| Crystal | Space group | Case | Method | Remark | Density of states N(E) averaged over approximately EF ± 0.4 eV [states/eV per atom] |
|---|---|---|---|---|---|
| Ti3VC2 (titanium vanadium carbide) | P6_3/mmc | W_V, 1 in every 8 substituted | r2SCAN | doubtful: the cells may differ in a second way, such as a distortion that only some of them made, so their differences needn't come from the stated change | 0.569 |
| Mg-Ir-Zn compound MgIrZn | C2/m | - | r²SCAN+SOC | - | 0.486 |